Computed values

* La3InO6 [Cmc21]: G0W0 with the Bethe-Salpeter equation (from r2SCAN) energy of the lowest direct exciton by G0W0 and the Bethe-Salpeter equation 4.37 eV, calculated binding energy of the exciton that the optical gap counts 0.41 eV
* Sc2TiO5 [#63]: G0W0 with the Bethe-Salpeter equation (from r2SCAN) energy of the lowest direct exciton by G0W0 and the Bethe-Salpeter equation 4.43 eV, calculated binding energy of the exciton that the optical gap counts 1.06 eV
* chalcopyrite MgGeAs2: G0W0 with the Wannier-Mott model (from r2SCAN) energy of the lowest direct exciton by G0W0 and the Bethe-Salpeter equation 1.69 eV
* LiBS3 [Pnma]: G0W0 with the Bethe-Salpeter equation (from r2SCAN) energy of the lowest direct exciton by G0W0 and the Bethe-Salpeter equation 2.71 eV, calculated binding energy of the exciton that the optical gap counts 0.47 eV
* K2TeO3 [#147]: G0W0 with the Bethe-Salpeter equation (from r2SCAN) energy of the lowest direct exciton by G0W0 and the Bethe-Salpeter equation 4.78 eV, calculated binding energy of the exciton that the optical gap counts 1.66 eV
* Li2SeO4 [P21/c]: G0W0 with the Bethe-Salpeter equation (from r2SCAN) energy of the lowest direct exciton by G0W0 and the Bethe-Salpeter equation 3.97 eV, binding energy of the lowest singlet exciton on G0W0's levels 1.11 eV
* KMgSb [#129]: G0W0 with the Wannier-Mott model (from r2SCAN) energy of the lowest direct exciton by G0W0 and the Bethe-Salpeter equation 2.32 eV
* delafossite AgScO2: G0W0 with the Bethe-Salpeter equation (from r2SCAN) energy of the lowest direct exciton by G0W0 and the Bethe-Salpeter equation 4.02 eV, calculated binding energy of the exciton that the optical gap counts 0.33 eV
* RbTlO2 [#166]: G0W0 with the Bethe-Salpeter equation (from r2SCAN) energy of the lowest direct exciton by G0W0 and the Bethe-Salpeter equation 2.03 eV, calculated binding energy of the exciton that the optical gap counts 0.23 eV
* LiBC4N4 [#215]: G0W0 with the Bethe-Salpeter equation (from r2SCAN) energy of the lowest direct exciton by G0W0 and the Bethe-Salpeter equation 7.06 eV, calculated binding energy of the exciton that the optical gap counts 3.94 eV
* Ba2CaO3 [#164]: G0W0 with the Bethe-Salpeter equation (from r2SCAN) energy of the lowest direct exciton by G0W0 and the Bethe-Salpeter equation 3.92 eV, calculated binding energy of the exciton that the optical gap counts 0.49 eV